DFT results

When tetragonal CdRbSb (space group P4/nmm) is calculated with rSCAN, the calculated band gap E_g is 0.00 eV.

We ran PBEsol on tetragonal Ga3P2Sb (space group I-4m2) (biaxially strained by -3% in the (110) plane) and found that its cell volume per atom is 21.9 A^3/atom.

When B2NSb (space group P-6m2) is calculated with PET-OMat-S (machine-learned potential) (remark: doubtful: it includes the strain energy of another functional's geometry), the E_form is 1.63 eV/atom.

When wurtzite gallium mononitride is calculated with r²SCAN, the polycrystalline shear modulus in the Voigt-Reuss-Hill approximation is 114.3 GPa, the E_Hill is 287.4 GPa, the second-order elastic constant C11 is 363.1 GPa, the second-order elastic constant C12 is 132.8 GPa and the second-order elastic constant C13 is 95.05 GPa. Measurements on it find a shear modulus of 120 GPa (isotropic average), a Young's modulus of 308 GPa (single crystal), a C11 of 390 GPa (wurtzite), a C12 of 145 GPa (298 K) and a C13 of 106 GPa (wurtzite).

We ran PBEsol on NiFe (space group R-3m) and found that its E_form is 0.01 eV/atom.

When hexagonal AgK5Se3 (space group P-62m) is calculated with PBE (remark: doubtful), the directional harmonic mean hole mass ⟨1/m_h*⟩⁻¹ is 4.445 m₀.

When rhombohedral AgCo3Ta2 (space group R-3m) is calculated with MACE-MPA-0 (machine-learned potential), the polycrystalline shear modulus in the Voigt-Reuss-Hill approximation is 70.30 GPa, the E_Hill is 189.4 GPa, the second-order elastic constant C11 is 340.6 GPa, the second-order elastic constant C12 is 170.9 GPa, the second-order elastic constant C13 is 147.4 GPa and the second-order elastic constant C33 is 267.4 GPa.

When tetragonal CaFeMnP2 (space group I-4m2) is calculated with PBE, the DOS near E_F (about ±0.2 eV) is 0.862 states/eV per atom.